With PBEsol, we obtain for θ-TaN (space group P-6m2) a formation energy of -1.4 eV/atom. In experiments on TaN (phase not stated), the formation enthalpy is -58.2 kcal/mol (298 K).